{"compound": "cubic zinc(II) sulfide", "system": "B_i, at the lowest point of the migration energy curve", "method": "DFT-HSE06", "remark": "a rival form or path lies close; not checked against measurements", "charge-state -1 relaxation volume, Fermi level pinned to the valence band edge [Å3]": 18.8, "V_rel (q = -1, E_F = CBM) [Å3]": 8.7}
{"compound": "HCl-mediated splitting of the Ge–O bond in the GeF3-OSi(OH)3 cluster model of germanium silicate in aqueous media", "system": "explicit solvation by 3 extra waters, 1 molar etchant in preassociated form, associative channel", "method": "ωB97M-V/C-PCM//B3LYP-D4", "remark": "this method missed its lab check; the change with temperature is unreliable", "log10 of the Eyring rate constant per bond (s⁻¹) at 80 °C and 1 M preassociated etchant": 6.6}
{"compound": "amorphous SiO2 with a surface OH density of 4.1 nm⁻²", "system": "reaction (O)2ZrCl2* + H2O → (O)2ZrCl(OH)* + HCl (co-reactant's ligand exchange; following O-H* + ZrCl4 → O-ZrCl3* + HCl and then O-H* + O-ZrCl3* → (O)2ZrCl2* + HCl; the grafted Zr is bonded to two O and one OH of the surface), simulation box cross-sectional area: 1.45 nm2", "method": "RPBE//r2SCAN+rVV10", "remark": "not checked against measurements; one patch of a glass that a learned potential made", "ΔE_rxn (separated reactants → separated products) [eV]": 0.29, "reaction energy at the best site found, after byproduct desorption and relative to the separated reactants [eV]": 0.25, "energy of the adsorbed products relative to the separated reactants, prior to desorption [eV]": 0.22, "desorption energy of the gas-phase product [eV]": 0.07}
{"compound": "reaction Rh(cod)(Cp)* → Rh(cyclo[CH2CH2CHCHCH2CHCHCH])(Cp)* + H* on Rh(211) precovered with 7.3 CO per nm²", "system": "1.78 nm² cell, cod: 1,5-cyclooctadiene", "method": "optB88-vdW//rev-vdW-DF2", "remark": "the same calculation in rev-vdW-DF2 missed its lab check on clean surfaces' barriers; an adsorbate's ring lies on the surface, and has nearly left its metal; the barrier may be far too high, as the path may not begin at the reactant's lowest pose", "forward barrier E_a,fwd, referenced to the adsorbed reactant [eV]": 1.11}
{"compound": "molybdenum monophosphide", "space_group": "#187", "system": "cleavage on the (10-10) plane, WC-type", "method": "DFT-r2SCAN", "remark": "this method missed its lab check; r2SCAN probably overstates the clean faces' magnetism; leaves out plastic flow and lattice trapping", "minimum Griffith mode-I fracture toughness over crack-front directions [MPa m^0.5]": 1.15, "highest mode-I Griffith critical stress intensity K_G among all crack-front directions [MPa m^0.5]": 1.23}
{"compound": "reaction H2* → 2 H* on Si-terminated TaSi2(10-12) precovered with 15.7 H per nm²", "system": "slab area 1.53 × 10⁻¹⁴ cm² per cell", "method": "RPBE//rev-vdW-DF2", "remark": "the layer has a lower arrangement that the search missed; the surface itself rearranges; counts from the reactant's rearranged layer; the search may have missed a lower arrangement of the layer; DFT didn't follow the whole path; the clean surface's value is doubtful", "E_TS(covered) − E_TS(clean), both relative to the gas phase [eV]": 0.48}
{"compound": "dititanium nitride", "space_group": "#136", "system": "dissolved Sb, chemical-potential range limited by precipitation of the pure elements or by vacancies forming spontaneously, without other compounds as competing phases", "method": "optB86b-vdW on r2SCAN geometries", "remark": "not checked against measurements", "Ti-rich equilibrium activation enthalpy of interstitial diffusion, with its most stable site as the zero of energy [eV]": 1.96, "N-rich equilibrium activation enthalpy of interstitial diffusion, with its most stable site as the zero of energy [eV]": 4.13}
{"compound": "H interstitial near the o-HfO2(100)/a-SiO2 interface", "system": "3.5 Å into orthorhombic HfO2 from interface 1, bonded to 1 O in charge state +1 and to 3 Hf in charge state -1", "method": "DFT-HSE06", "remark": "one site in one model; a metastable level; the H stays a proton, with its electrons on the stack's own atoms; this method missed its lab check", "trap energy above the o-HfO2 valence band maximum, +1/0 transition [eV]": 5.49, "depth of the (+1/0) trap level below the conduction band edge of orthorhombic HfO2 [eV]": 0.54, "ε(+1/0) − E_VBM, a-SiO2 [eV]": 6.07, "thermodynamic transition level (+1/0), energy below the conduction band minimum of amorphous SiO2 [eV]": 1.40, "trap energy above the o-HfO2 valence band maximum, 0/-1 transition [eV]": 2.45, "depth of the (0/-1) trap level below the conduction band edge of orthorhombic HfO2 [eV]": 3.58}
{"compound": "reaction IrCl(CO)3* → IrCl(CO)2* + CO* on Si-terminated IrSi(011) (axes b < a < c) precovered with 7.6 CH3 per nm²", "system": "slab area 1.57 × 10⁻¹⁴ cm² per cell", "method": "harmonic transition-state theory on r2SCAN+rVV10//rev-vdW-DF2", "remark": "the same calculation in rev-vdW-DF2 missed its lab check on clean surfaces' barriers; an adsorbed state may be short-lived; the layer rearranges into a higher form than its reference, and a lower one may exist; may be too fast, as any rise to the separated fragments isn't counted", "log10 of the rate constant of the forward reaction in s⁻¹ at 200 °C": 5.3, "log10 of the rate constant of the forward reaction in s⁻¹ at 300 °C": 6.1, "log10 of the rate constant of the forward reaction in s⁻¹ at 400 °C": 6.7}
{"compound": "a shorted capacitor of polar (Pca21) Hf0.5Zr0.5O2 (111) between Ir(111) electrodes", "system": "6 cation planes thick, ordered alloy, fcc Ir strained to fit the film, abrupt single-domain model, polarization counted from cubic fluorite, with 1/2 O removed and 1/2 N added for each outermost cation at its top interface, polarized toward the top interface, at the interface that the polarization points away from", "method": "r2SCAN+rVV10", "remark": "not checked against measurements", "film–electrode spacing, measured from the outermost cations to the first electrode plane [Å]": 2.95, "Δz_buckling (first electrode layer) [Å]": 0.14, "areal charge density σ of the nearer electrode half from Bader analysis [e/nm²]": 0.58, "average Bader charge of the film's outermost O atoms [e]": -1.22, "largest outward offset of the film's O from its terminal cation layer [Å]": 1.00}
{"compound": "the reaction Al(CH3)3* → Al(CH3)2* + CH3* on Al/Ir-terminated IrAl(110) precovered with 7.8 CH3 per nm²", "system": "1.02 nm² cell", "method": "RPBE//rev-vdW-DF2", "remark": "an adsorbed state may be short-lived; the surface itself rearranges; the layer rearranges into a higher form than its reference, and a lower one may exist; getting through the layer probably has a higher barrier; no saddle was found on the path", "proposed-path peak energy vs. separately adsorbed products [eV]": 0.52}
{"compound": "C", "space_group": "Fd-3m", "system": "interstitial C next to interstitial H, net spin 1 μB at charge 0 and 0 μB at charge -1", "method": "DD-r2SCAN", "remark": "such values missed their lab check", "Franck–Condon shift d_FC in charge state 0, from the geometry of charge state -1 [eV]": 0.06, "HR factor, q = 0, starting at the q = -1 geometry": 0.69, "effective phonon energy ħΩ in charge state 0, along the 0/-1 configuration coordinate [meV]": 94, "Franck–Condon shift d_FC in charge state -1, from the geometry of charge state 0 [eV]": 0.06, "HR factor, q = -1, starting at the q = 0 geometry": 0.68, "effective phonon energy ħΩ in charge state -1, along the 0/-1 configuration coordinate [meV]": 93}
{"compound": "Mn_4 on clean β-Mo2N(001)", "system": "adsorbed without reacting with the surface", "method": "DFT-PBEsol", "remark": "the same calculation in r2SCAN+rVV10 missed its lab check; its magnetic state differs between methods", "heaped or upright form energy, taken relative to the flat-lying form [eV]": 1.35}
{"compound": "WSe2 in the monolayer limit", "system": "one impact of a neutral 35 eV Ar atom, perpendicular impact 0.1 Å from the topmost atom (Se), trajectory 0.10 Å from Se at the top and 1.81 Å from W at −1.7 Å relative to the top, substrate T = 0 K", "method": "DFT-r2SCAN", "remark": "not checked against measurements; one trajectory, not a mean", "ΔE from the pre-impact slab and free projectile to the relaxed slab and everything that left it, at rest [eV]": 5.33}
{"compound": "N* on Sc-terminated ScSi(010)", "system": "axes c < a < b, 1.7 N atoms/nm², most stable site", "method": "RPBE on rescaled rev-vdW-DF2 geometries", "remark": "the same calculation in rev-vdW-DF2 missed its lab check on pure metals; run without spin, though it may be magnetic", "E_ads(N) vs. NH3(g) − 3/2 H2(g) (exothermic if < 0) [eV]": 0.34}
{"compound": "magnesium monoxide", "system": "(Na_Mg + V_Mg) complex, charge +1, spin 2, about C2v symmetry, nucleus: Na with 6 O at 2.21 to 2.25 Å, part of the defect, 2.25 Å from the atom with the most spin", "method": "r2SCAN on HSE06 geometries", "remark": "the isotropic part lacks core polarization", "isotropic ²³Na HFCC [MHz]": -2.20, "anisotropic ²³Na hyperfine constant b (A∥ = a + 2b) [MHz]": -0.28}
{"compound": "amorphous Hf41Si11N48 with one Hf atom replaced by In", "system": "averaged over sites", "method": "DFT-r2SCAN", "remark": "not checked against measurements; a learned potential made the glass; other atoms move most in some hops; some hops end in hardly any well; some hops differ from the host atom's; sites were chosen for an easy hop of the host's atom", "activation energy offset from hafnium self-diffusion by vacancy hopping (migration energy difference minus vacancy binding energy) [eV]": -1.36}
{"compound": "the aqueous oxidation of the Si-H bond of Si(SiH3)2(OH)-H (a cluster model of silicon) by ClO⁻", "system": "3 further explicit waters, etchant at 1 mol/L, multistep oxidation", "method": "DLPNO-CCSD(T)/CBS//B3LYP-D4 plus ωB97M-V/SMD solvation", "remark": "this method missed its lab check", "G_rel of the reactant complex (RC) at 25 °C, with the infinitely separated reactants set to zero [kJ/mol]": 18.6, "Gibbs free energy of the first transition state (Si-O bond formation) relative to the separated reactants at 25 °C [kJ/mol]": 34.9, "Gibbs free energy of the intermediate (adduct) relative to the separated reactants at 25 °C [kJ/mol]": 28.7, "ΔG of TS2 relative to the separated reactants (H–O formation, Si–H and O–Cl cleavage, 25 °C) [kJ/mol]": 65.6, "ΔG_PC relative to isolated reactants (T = 25 °C) [kJ/mol]": -406.0}
{"compound": "reaction Ru(chd)(CO)* → Ru(chd)* + CO* on Ru/Si-terminated CsCl-type RuSi(110) precovered with 14.4 Si per nm²", "system": "0.97 nm² cell, chd: 1,3-cyclohexadiene", "method": "optB88-vdW//rev-vdW-DF2", "remark": "this method puts whole depositions too far uphill; the surface itself rearranges; an adsorbed state may be short-lived", "reaction energy relative to isolated adsorbed species, without coadsorbate interactions [eV]": 0.37}
{"compound": "GaN(10-10) with one NH2 on each top Ga and one H on each top N, after 1.0 NH2 per nm² are replaced by F", "system": "reaction NH2(surface) + HF(g) → F(surface) + NH3(g), periodic surface cell, 0.99 nm² in area", "method": "RPBE//r2SCAN+rVV10", "remark": "not checked against measurements", "integral reaction energy at this coverage, averaged from zero coverage [eV]": -1.09}
{"compound": "intermediate in the gas-phase ligand metathesis CuI + Al(CH3)2Cl → CuCl + Al(CH3)2I", "system": "singlet state, old and new bonds both present", "method": "ωB97X-D3(BJ)", "entropy relative to the separated reactants at 298 K and 1 bar [J/(mol K)]": -159.6, "net charge of the first reactant fragment from Hirshfeld population analysis [e]": 0.19}
{"compound": "wurtzite-structure AlN containing 16.7 at.% zinc and 16.7 at.% hafnium relative to total cations", "system": "ε = -2% (biaxial), (0001) film, Al32Zn8Hf8N48 SQS supercell, collective wurtzite-to-wurtzite inversion via the layered-hexagonal geometry", "method": "HSE06 on r2SCAN+rVV10 geometries", "calculated energy gap (at the transition state) [eV]": 2.5}
{"compound": "an extra He atom in amorphous TiN", "system": "in one cell, at the highest saddle of the easiest endless path, with nearby atoms Ti 1.86, Ti 1.91, Ti 2.22, Ti 2.27 Å away", "method": "DFT-r2SCAN", "remark": "a learned potential made the glass", "net Bader charge of the helium atom [e]": -0.14, "estimated helium partial volume v_He [Å3]": 5.5, "max. host atom displacement (Ti moves most) [Å]": 0.27}
{"compound": "Si(001)-2×1 with all other surface sites capped by H", "system": "band of the symmetric Ge-H stretch of GeH3 bonded to Ge (one mode per cell) at the reacting site after the step Ge2H6(g) → Ge2H5* + H* (at the two atoms of one dimer (bare Si and bare Si)), computational cell 2.4 nm² in area", "method": "rev-vdW-DF2", "remark": "not checked against measurements; the product may have lower forms", "absolute IR intensity A per cell (E-field perpendicular to the surface) [km/mol]": 7.1}